Simulation summary

With r2SCAN, we obtain for the (100) L10 IrTa surface a surface energy σ of 3.09 J m⁻².